First-principles data

| crystal | symmetry | system | method | remark | result |
|---|---|---|---|---|---|
| alpha-quartz SiO₂ | - | Ge_Si–Oᵢ complex, charge +1, spin 1/2, about C1 symmetry, nucleus: O with 1 O at 1.31 Å and 1 Ge at 1.93 Å, part of the defect and with the most spin | PBEsol on HSE06 geometries | - | Fermi contact hyperfine coupling a_iso of ¹⁷O -21.5 MHz; axial component of the ¹⁷O hyperfine tensor, (A∥ − A_iso)/2 -79.8 MHz; Voronoi atomic spin population ρ 0.461 electrons |
| α-Al₂O₃ | - | Nᵢ, charge +1, spin 1, about C1 symmetry, nucleus: O with 4 Al at 1.89 to 1.99 Å, 2.47 Å from the atom with the most spin | PBEsol on HSE06 geometries | a lower, rearranged state exists; the ground state is unsure | Fermi contact hyperfine coupling a_iso of ¹⁷O -10.0 MHz; axial component of the ¹⁷O hyperfine tensor, (A∥ − A_iso)/2 -3.67 MHz; nuclear quadrupole coupling constant of ¹⁷O 2.42 MHz; Voronoi atomic spin population ρ 0.044 electrons |
| HfO2 | Pca21 | Al on Hf's site, charge +1, spin 1, about C1 symmetry, nucleus: O with 1 Al at 2.02 Å and 2 Hf at 2.16 to 2.31 Å, with the most spin, mean of 2 alike | HSE06 hybrid DFT | a lower, rearranged state exists; the electron may be partly the host's own | Fermi contact hyperfine coupling a_iso of ¹⁷O -24.8 MHz; axial component of the ¹⁷O hyperfine tensor, (A∥ − A_iso)/2 -61.3 MHz; nuclear quadrupole coupling constant of ¹⁷O -13.4 MHz; η_EFG 0.19; Voronoi atomic spin population ρ 0.815 electrons; l = 0 projected spin population in the atom's PAW sphere 0.012 electrons |
| HfZrO4 | Pc | vacancy of O next to a vacancy of O, polar orthorhombic phase, Hf and Zr in alternate (001) planes, charge -1, spin 1/2, on the O site with 2 Hf and 2 Zr at a mean 2.19 Å and the O site with 2 Hf and 2 Zr at a mean 2.19 Å, about C1 symmetry, nucleus: O with 2 Zr at 2.02 to 2.19 Å and 1 Hf at 2.09 Å, 3.6 Å from the atom with the most spin | r2SCAN on HSE06 geometries | this charge is never the stable one; in a test radical the isotropic part was over 25% off the all-electron value | Fermi contact hyperfine coupling a_iso of ¹⁷O -9.77 MHz; axial component of the ¹⁷O hyperfine tensor, (A∥ − A_iso)/2 -1.87 MHz |
| beta-Ga₂O₃ | - | Ge_Ga–V_Ga complex, charge 0, spin 1, on the Ga site with 4 O at a mean 1.84 Å and the Ga site with 4 O at a mean 1.84 Å, about C2h symmetry, nucleus: O with 2 Ga at 1.98 Å, with the most spin, mean of 2 alike | PBEsol on HSE06 geometries | - | Fermi contact hyperfine coupling a_iso of ¹⁷O -13.4 MHz; axial component of the ¹⁷O hyperfine tensor, (A∥ − A_iso)/2 -57.0 MHz; nuclear quadrupole coupling constant of ¹⁷O -11.5 MHz; Voronoi atomic spin population ρ 0.790 electrons |
| wurtzite ZnO | - | Ru_Zn, charge +1, spin 5/2, about C3v symmetry, nucleus: O with 4 Zn at 1.95 to 1.97 Å, 4.98 Å from the atom with the most spin, mean of 9 alike | HSE06 hybrid DFT | - | Fermi contact hyperfine coupling a_iso of ¹⁷O -0.54 MHz; axial component of the ¹⁷O hyperfine tensor, (A∥ − A_iso)/2 -0.22 MHz; nuclear quadrupole coupling constant of ¹⁷O -0.21 MHz; η_EFG 0.13; Voronoi atomic spin population ρ 0.004 electrons; PAW-sphere p spin population of the atom 0.003 electrons |
| baddeleyite (ZrO₂) | - | Cu_Zr, charge +1, spin 1, about C1 symmetry, nucleus: O with 2 Zr at 2.07 to 2.10 Å and 1 O at 2.30 Å, 2.72 Å from the atom with the most spin | PBEsol on HSE06 geometries | a lower, rearranged state exists | Fermi contact hyperfine coupling a_iso of ¹⁷O -13.2 MHz; axial component of the ¹⁷O hyperfine tensor, (A∥ − A_iso)/2 -44.3 MHz; nuclear quadrupole coupling constant of ¹⁷O -8.75 MHz; Voronoi atomic spin population ρ 0.632 electrons |
| InGaZnO4 | P2/m | Sn on In's site next to Zn on Ga's site, Ga and Zn ordered in rows, charge +1, spin 1/2, on the In site with 6 O at a mean 2.19 Å, about Cs symmetry, nucleus: O with 1 Zn at 2.00 Å and 3 In at 2.16 to 2.17 Å, 2.89 Å from the atom with the most spin, mean of 2 alike | HSE06 hybrid DFT | - | Fermi contact hyperfine coupling a_iso of ¹⁷O -2.99 MHz; axial component of the ¹⁷O hyperfine tensor, (A∥ − A_iso)/2 -4.97 MHz; Voronoi atomic spin population ρ 0.026 electrons; l = 0 projected spin population in the atom's PAW sphere 0.001 electrons; PAW-sphere p spin population of the atom 0.025 electrons |
| HfSiO₄ | I4₁/amd, no. 141 | V_O–V_O complex, charge -3, spin 1/2, about C1 symmetry, nucleus: O with 1 Si at 1.62 Å and 2 Hf at 2.17 to 2.36 Å, 3.7 Å from the atom with the most spin | PBEsol on HSE06 geometries | - | Fermi contact hyperfine coupling a_iso of ¹⁷O -12.0 MHz; axial component of the ¹⁷O hyperfine tensor, (A∥ − A_iso)/2 -1.57 MHz; Voronoi atomic spin population ρ 0.028 electrons |
| cubic Y2O3 | Ia-3 | vacancy of Y, charge -2, spin 1/2, on the Y site with 6 O at a mean 2.28 Å, about C1 symmetry, nucleus: O with 4 Y at 2.27 to 2.37 Å, 2.76 Å from the atom with the most spin | PBEsol on HSE06 geometries | this charge is never the stable one | Fermi contact hyperfine coupling a_iso of ¹⁷O -4.64 MHz; axial component of the ¹⁷O hyperfine tensor, (A∥ − A_iso)/2 -12.5 MHz; nuclear quadrupole coupling constant of ¹⁷O -0.90 MHz; Voronoi atomic spin population ρ 0.081 electrons |